## Ca6CTeCl6 [P4/mmm]
optB86b-vdW results
enthalpy of formation: -1.89 eV/atom

## CoWSb2 [P63/mmc, hexagonal]
SOGGA11 results
enthalpy of formation: 0.13 eV/atom

## CuSF [C2/m, monoclinic]
rVV10 results
enthalpy of formation: -0.82 eV/atom

## C2H6Hg [P21/c, monoclinic]
PET-MAD-S 1.6+D3(BJ) (machine-learned potential) results
remark: doubtful: it relaxed to a cell whose proportions differ from the given one's by over 8%
enthalpy of formation: -0.02 eV/atom

## SmS2 [P21/c]
r2SCAN+D3(BJ) results
remark: doubtful: it includes the strain energy of another functional's geometry
enthalpy of formation: -1.99 eV/atom

## SnW2Se4Te2 [P3m1, trigonal]
HSE results
remark: doubtful: it includes the strain energy of another functional's geometry
enthalpy of formation: -0.32 eV/atom

## Ga4NPAs2 [I-42m, tetragonal]
r²SCAN results
enthalpy of formation: -0.33 eV/atom

## RuNi3Ag3Al [R3m]
r²SCAN results
enthalpy of formation: 0.21 eV/atom

## Fe7Pt [Pmmm, orthorhombic]
GGA-PBEsol results
enthalpy of formation: 0.00 eV/atom

## Ag2Ir5 [I4/mmm]
r²SCAN results
enthalpy of formation: 0.13 eV/atom

## Cs2YbBrCl3 [Cmmm, orthorhombic]
MACE-MPA-0 (machine-learned potential) results
enthalpy of formation: -2.31 eV/atom

## KSrSb [P63/mmc, hexagonal]
SCAN+rVV10 results
enthalpy of formation: -0.90 eV/atom